a mean-field microkinetic model on optB88-vdW//rev-vdW-DF2 (worse than guessing on published processes) gives thermal ALD of CoSi2 on Si-terminated CoSi2(111) from Co(EtCp)2, then Si3H8 (doses: 10 Pa for 2 s then 100 Pa for 10 s, with 5 s purges) (remark: this model missed its lab check; growth from the precursor alone may be false; the model has no sink for the precursor's carbon, so any that stays limits growth; no growth of CoSi2, with solid C favoured; that may be false, as this functional puts deposition too far uphill; not yet steady) a net Co deposition per ALD cycle at 300 °C of 0.096 atoms/nm² and a net Si deposition per ALD cycle at 300 °C of 0.19 atoms/nm².

a mean-field microkinetic model on r²SCAN+rVV10//rev-vdW-DF2 (worse than guessing on published processes) gives thermal ALD of CoSi on Co/Si-terminated CoSi(100) from CoCl2, then SiH3Cl (doses: 10 Pa for 2 s then 100 Pa for 10 s, with 5 s purges) (remark: this model missed its lab check; growth from the precursor alone may be false; some by-products' volatility is assumed; the slab's lower magnetic state isn't used; self-limited growth, off the film's composition) a net Co deposition per ALD cycle at 300 °C of 9.8 atoms/nm² and a net Si deposition per ALD cycle at 300 °C of 20 atoms/nm².